Simulation summary

Crystal, Symmetry, System, Theory, Remark, Result
titanium aluminum nitride (Ti2AlN), P6_3/mmc, "diffusion of interstitial C, stable site: C in place of N, N pushed out, fastest path inside the (001) plane, 1 bar partial pressure of both CH4 and H2, dilute, no compound forming", r2SCAN+rVV10 + harmonic transition-state theory on rescaled r2SCAN geometries and vibrations, "not checked against measurements; the lowest interstitial has a host atom off its site, which may take a high barrier to reach; in the undisturbed crystal it would dissolve less, bind to vacancies more strongly and perhaps move faster; reaching this path from the most stable site may cost more; beyond the dilute limit, so only a formal value", log10 permeability in atoms/(m·s) at 800 °C 13.6
titanium nitride (Ti2N), P4_2/mnm, "diffusion of interstitial I, along [001], the fastest diffusion direction, p(HI) = p(H2) = 1 bar, assuming a dilute solution and no compound formation", RPBE + harmonic transition-state theory on rescaled r2SCAN geometries and vibrations, "not checked against measurements; the lowest interstitial has a host atom off its site, which may take a high barrier to reach; in the undisturbed crystal it would dissolve less, bind to vacancies more strongly and perhaps move faster; the small cell strains the interstitial, raising its energy; the small cell strains the saddle, raising its energy; one saddle of the network is mostly a move of host atoms, with an assumed prefactor; reaching this path from the most stable site may cost more", log10 permeability in atoms/(m·s) at 100 °C -85.2; log10 permeability in atoms/(m·s) at 400 °C -40.1; log10 permeability in atoms/(m·s) at 800 °C -19.1
Ta, P42/mnm, "He migration by the interstitial mechanism, in the fastest direction, nearly isotropic, under 1 bar of He, as if the solution stayed dilute and no compound formed", r2SCAN + harmonic transition-state theory, not checked against measurements, log10 permeability in atoms/(m·s) at 100 °C -33.6; log10 permeability in atoms/(m·s) at 400 °C -11.5; log10 permeability in atoms/(m·s) at 800 °C -1.2
niobium boride (NbB2), P6/mmm, "diffusion of interstitial F, in the (001) plane, along the fastest direction, HF and H2 at 1 bar each, hypothetical dilute solid solution with no compound phases", RPBE + harmonic transition-state theory on rescaled r2SCAN geometries and vibrations, "not checked against measurements; the real crystal is probably full of vacancies, unlike this ideal one", log10 permeability in atoms/(m·s) at 100 °C -75.4; log10 permeability in atoms/(m·s) at 400 °C -34.2; log10 permeability in atoms/(m·s) at 800 °C -14.9